Computed values

hybrid DFT (HSE06) run on magnesium fluosilicate in R-3 finished: computed smallest direct gap = 10.45 eV
DFT (r2SCAN) run on Ag3TaS4 in P-43m finished: shear modulus μ = 8 GPa, Young's modulus of elasticity = 24 GPa
DFT (r2SCAN) run on ZnGeWO6 in P312 finished: crystal density = 7.72 g/cc, cohesive energy = 5.29 eV per atom
RPBE run on LaNiRhGa2 in P4/nmm, (112) surface (remark: on (112), next to Rh) finished: activation barrier Ea for dissociating gaseous CH4 on the surface, calculated with the RPBE functional = 1.16 eV, RPBE transition-state energy for CH4 dissociation = 1.16 eV